Computed values

When the 3C polytype of SiC (F-43m) with sulfur substituting for 3.12% of the carbon at a dopant density of 1.5×10²¹ cm⁻³ (without spin-orbit coupling, periodic arrangement of neutral dopant atoms, undoped bulk r2SCAN cell dimensions) is calculated with r2SCAN (remark: not checked against measurements), the free-electron-to-donor ratio n/ND is 2.
When N_O with added H near the a-HfO₂/a-InGa₃Zn₂O₈ interface (2.3 Å into the a-InGa₃Zn₂O₈ from interface 1) is calculated with r2SCAN (remark: one site in one model; includes a wider rearrangement of the stack; not checked against measurements), the binding energy with respect to atomic H (positive = exothermic binding), q = +2 → +2 is 3.69 eV, the binding energy with respect to atomic H (positive = exothermic binding), q = +1 → +1 is 3.76 eV, the binding energy with respect to atomic H (positive = exothermic binding), q = 0 → 0 is 4.66 eV and the binding energy with respect to atomic H (positive = exothermic binding) at EF = EC of amorphous InGa₃Zn₂O₈ is 4.51 eV.
When an N atom (bonded to 3 Si at 1.71 to 1.78 Å; 4.8 Å from the defect's centre; 5.3 Å into the amorphous Si3N4 from the interface at the N face (000-1) of GaN) at an N vacancy (charge 0; spin moment 1 μB; 5.1 Å into the amorphous Si3N4 from the interface at the Ga face (0001) of GaN) in a stack of Si₃N₄/GaN (polar faces) is calculated with PBEsol ΔSCF on HSE06 geometries (remark: atoms' shifts narrowly missed their lab check; one small model of the interface; the mean of any spin-split line; includes a wider rearrangement of the stack; atoms move off their sites; a lower structure may be missing), the N 1s core-level shift relative to the same atom in the defect-free structure is -0.25 eV.
We ran HISS on Mo on Al's site in α-Al2O3 (R-3c) (net spin 1 μB at charge -2 and 0 μB at charge -3) (remark: such values missed their lab check) and found that its relaxation energy in charge state -2, from the equilibrium geometry of charge state -3 is 1.13 eV, its HR factor, q = -2, starting at the q = -3 geometry is 14, its energy of the effective phonon mode at charge -2, 1D configuration coordinate for the -2/-3 transition is 73 meV, its relaxation energy in charge state -3, from the equilibrium geometry of charge state -2 is 1.10 eV, its HR factor, q = -3, starting at the q = -2 geometry is 14 and its energy of the effective phonon mode at charge -3, 1D configuration coordinate for the -2/-3 transition is 71 meV.